1. Co1 Mn1 (space group P-6m2, #187), (11-20) slab, film thickness 4.9 Å: r2SCAN (remark: doubtful: it includes the strain energy of another functional's geometry) surface energy σ 1.45 J/m²
2. C5 Nb2 Ta2 Ti1 (space group Cm, #8), neutral missing C atom (site 4 of 5), pure-element reservoirs, 30-atom supercell: PET-OMat-S (machine-learned potential) ΔE_f 0.18 eV
3. C4 Hf1 Zr3 (space group P4/mmm, #123), neutral missing C atom (next to 6 Zr), 32-atom host supercell: PBEsol mean radial shift ⟨Δr⟩ of the defect's first neighbours (negative if inward) 0.068 Å, maximum displacement of a host atom from its unrelaxed position 0.077 Å
4. Ti2Pt2GeSi (space group P-4m2): HSEsol computed largest gap near E_F 1.619 eV, computed electronic gap between occupied and empty levels 1.619 eV
5. Mo4 S1 Se7 (space group Pm, #6), neutral antisite S on the Se sublattice (site 4 of 7), 24-atom host supercell: r2SCAN+D3(BJ) mean radial shift ⟨Δr⟩ of the defect's first neighbours (negative if inward) -0.024 Å, maximum displacement of a host atom from its unrelaxed position 0.024 Å
6. Al1 Bi1 Ga1 O6 Sc1 (space group R3, #146): HSE06 (remark: doubtful: it includes the strain energy of another functional's geometry) formation energy referenced to the R3 phases of ScGa₂AlO₆ and ScBi₂AlO₆ -25.34 meV per atom
7. hexagonal lanthanum oxysulphide, (10-11) slab, film thickness 12.4 Å: LDA CBM depth below vacuum 2.32 eV
8. InAlPAs (space group P3m1): PBEsol lattice parameter along the a axis 4.063 Å, c-axis lattice parameter 6.720 Å, ρ 4.281 g cm⁻³, mean distance to the closest neighbouring atom 2.472 Å, minimum atomic pair distance r_min 2.443 Å
9. Pt4 S7 Se1, neutral antisite Se on the S sublattice (site 3 of 3) in a sheet, 36-atom host supercell: HSE06 computed largest gap near E_F 2.475 eV, computed electronic gap between occupied and empty levels 2.475 eV
10. rock-salt NaCl (space group Fm-3m), (110) surface, 6.0 Å film: PBE+rVV10L (remark: doubtful: it includes the strain energy of another functional's geometry) surface energy σ 0.42 J/m² [observed: NaCl (Fm-3m): surface energy 0.3 J/m² (single crystal)]
11. Cd1 Hg1 S4 Zn2 (space group Cm, #8): PBEsol (remark: without LO-TO splitting) highest phonon wavenumber at q = 0 (without LO–TO splitting) 327 cm⁻¹
12. α-Sn (space group Fd-3m), (001) surface, 6.5 Å film, hydrogen-capped: PBEsol+D3 CBM depth below vacuum 3.86 eV
13. Mg1 Se2 Zn1 (space group P3m1, #156), (11-20) slab, film thickness 8.3 Å: HSE06@PBE CBM depth below vacuum 3.45 eV
14. As1 P1 (space group R3m, #160), (11-20) slab, film thickness 9.1 Å: LDA ionisation energy 5.16 eV
15. Mo1 S2 Se2 W1 (space group Cm, #8), two-dimensional structure, layer number N = 1: optB88-vdW ionisation energy 5.69 eV
16. As1 Cu1 Na1 (space group P6₃/mmc, #194), Zr-on-Na substitution, sublattice concentration 1/8: PBE (remark: doubtful) D(E) averaged from about 0.4 eV below to about 0.4 eV above E_F 0.439 states/eV per atom